First-principles data

Formula & Symmetry & System & Functional & Remark & Net p spin on the atom (in its PAW sphere) [electrons] \\
\hline
monoclinic HfO$_2$ & - & substitutional Tc on the Hf site, charge 0, spin 3/2, about C1 symmetry, nucleus: O with 3 Hf at 2.07 to 2.13 Å, 2.71 Å from the atom with the most spin & HSE06 & - & 0.026 \\
monoclinic ZrO$_2$ & No. 14 & substitutional Hf on the Zr site next to substitutional Y on the Zr site, charge +1, spin 1, about C1 symmetry, nucleus: O with 3 Zr at 2.09 to 2.40 Å and 1 O at 2.26 Å, 2.68 Å from the atom with the most spin & HSE06 & - & 0.452 \\
α-quartz SiO$_2$ & - & substitutional Ge on the Si site next to substitutional Zr on the Si site, charge -1, spin 1/2, about C1 symmetry, nucleus: O with 1 Si at 1.61 Å, 1 Ge at 1.95 Å and 1 Zr at 2.57 Å, 1.95 Å from the atom with the most spin & HSE06 & a lower, rearranged state exists & 0.118 \\
wurtzite AlN & No. 186 & substitutional C on the N site next to substitutional Hf on the Al site, charge -1, spin 1/2, about Cs symmetry, nucleus: N with 4 Al at 1.85 to 1.91 Å, 3.6 Å from the atom with the most spin & HSE06 & - & 0.030 \\